Task: estimate the HISS result for a neutral In vacancy (VIn) (site 5 of 7) in In₇N₂P₂Sb₃ (#160) (42-atom cell).
Answer: electronic density of states near the Fermi level (within about 0.4 eV) 0.226 states/eV per atom

Q: What does HSE06 give for a substitutional Ru impurity at the Co site (RuCo) in CoPtNi₂Al₂ (#99) (1 in 4)?
A: The electronic density of states near the Fermi level (within about 0.4 eV) is 0.332 states/eV per atom, the spin polarization near the Fermi level is -0.08 %, the total spin magnetic moment of the cell is 6.661 μB and the largest atomic spin magnetic moment is 2.142 μB.